First-principles data

ordered In0.5Al1.5NP (P3m1) was studied in rSCAN, where its density of states within about 0.2 eV of the Fermi level equals 0.076 states/eV per atom.
Ti3MoB4 (R-3m) was studied in DFT (PBEsol), where its density of states within about 0.2 eV of the Fermi level equals 0.395 states/eV per atom.